Computed values

Formula  Space group  Case  Functional  Remark  log10 of the vacancy-to-host-atom ratio at which half of the hydrogen is trapped at 100 °C  log10 of the vacancy-to-host-atom ratio at which half of the hydrogen is trapped at 400 °C  log10 of the vacancy-to-host-atom ratio at which half of the hydrogen is trapped at 800 °C
orthorhombic titanium disilicide (TiSi2)  No. 70  H bound to the Ti vacancy  r2SCAN+rVV10 on rescaled r2SCAN geometries  not checked against measurements  -4.4  -2.7  -1.9
cubic iridium (Ir)  No. 225  H bound to a monovacancy  r2SCAN+rVV10 on rescaled r2SCAN geometries  not checked against measurements  -13.1  -7.4  -4.7